First-principles data

BaTiO3 in the perovskite structure with 2 La and 2 Ga substituting for Ba and Ti, respectively, per 8 f.u., single quasirandom supercell with Cm symmetry at zero stress
functional: r²SCAN+rVV10
remark: not checked against measurements
normalised weight w_O at the valence band edge: 0.98
fractional contribution of titanium to the conduction band edge: 0.91
fractional contribution of oxygen to the conduction band edge: 0.07